AlH(N(CH3)2)2 adsorbed on Al-terminated D023-ZrAl3(110); optB88-vdW//rev-vdW-DF2 (remark: the same calculation in rev-vdW-DF2 missed its lab check on binding energies); harmonic Gibbs free energy of adsorption at 10 Pa and 200 °C: -1.46 eV; harmonic Gibbs free energy of adsorption at 10 Pa and 300 °C: -1.14 eV; harmonic Gibbs free energy of adsorption at 10 Pa and 400 °C: -0.83 eV
NO adsorbed on Al/Cu-terminated θ-CuAl2(101); RPBE//rev-vdW-DF2 (remark: the same calculation in rev-vdW-DF2 missed its lab check on binding energies); harmonic Gibbs free energy of adsorption at 10 Pa and 200 °C: -0.90 eV; harmonic Gibbs free energy of adsorption at 10 Pa and 300 °C: -0.64 eV; harmonic Gibbs free energy of adsorption at 10 Pa and 400 °C: -0.38 eV